First-principles data

crystal	space group	case	method	remark	maximum zone-center phonon frequency (no LO-TO splitting) [cm^-1]	expt.
RbLiHgSe2	I-4m2	-	PET-OMAD-S (machine-learned potential)	without LO-TO splitting	283	-
CsK2Br3	Immm	-	r2SCAN	without LO-TO splitting	120	-
Rb2LaAgI6	P-3m1	-	HSE06	without LO-TO splitting	146	-
LiBa4CuC2O10	I-42m	-	PET-OMAD-S+D3(BJ) (machine-learned potential)	without LO-TO splitting	1432	-
PdCu2	P-3m1	-	r2SCAN	without LO-TO splitting	241	-
FeIr2Al3	P4/mmm	-	r2SCAN	without LO-TO splitting	429	-
AgInSiSe4	I-4	-	PET-MAD-S 1.6 (machine-learned potential)	without LO-TO splitting	405	-
Ge5SSeTe3	Cm	+1% biaxial strain in the (001) plane	PET-OMAD-S (machine-learned potential)	without LO-TO splitting	233	-
SrCa3Ge4	Cm	-1% axial strain in the [100] direction	PBEsol	without LO-TO splitting	215	-
Y2Ag2Se3S	Cm	at 6 GPa	r2SCAN	without LO-TO splitting	302	-
MnMo4	R-3m	-	r2SCAN	not the ground state; without LO-TO splitting	236	-
IrNiCu	P3m1	-	PBEsol	without LO-TO splitting	275	-
chalcopyrite CuGaSe2	I-42d	-0.8% uniaxial strain along [100]	r2SCAN	without LO-TO splitting	246	unstrained CuGaSe2 (chalcopyrite, I-42d): highest zone-centre phonon 273 cm⁻¹ (single crystal, E mode, Raman)
half-Heusler TiPdGe	-	+0.75% (110) biaxial strain	PET-OMat-S (machine-learned potential)	without LO-TO splitting	242	-
Ca2ZnPtN	P4/mmm	-	r2SCAN	without LO-TO splitting	657	-
MgZnK2F6	Fm-3m	cell parameters taken from MgZnTl2F6	r2SCAN	without LO-TO splitting	476	-
RbIn2TlSe4	P-6m2	-1% (10-10) biaxial strain	PBEsol	without LO-TO splitting	202	-
TiSn3S6Se2	R-3m	-	PET-MAD-S 1.6 (machine-learned potential)	without LO-TO splitting	338	-
AlB2-type MgB2	P6/mmm	+1.5% axial strain in the [11-20] direction	LDA	without LO-TO splitting	706	-
Ba4Te3O	Pm-3m	-	HSE06	without LO-TO splitting	129	-
Li3SbTe4	I-42m	-	r2SCAN	without LO-TO splitting	339	-
KPbTlBr6	P312	-	r2SCAN	without LO-TO splitting	144	-
Ge5C	P21	under uniaxial strain of +4.5% in the [010] direction, other dimensions fixed	r2SCAN	without LO-TO splitting	550	-
ScNi4Au	F-43m	+3.6% uniaxial strain along [111], other dimensions held	r2SCAN	without LO-TO splitting	337	-